Simulation summary

Formula & Space group & Method & Volume [Å³/atom] \\
\hline
Pb$_{7}$S$_{2}$SeTe$_{4}$ & R3m, rhombohedral & r²SCAN & 31.5 \\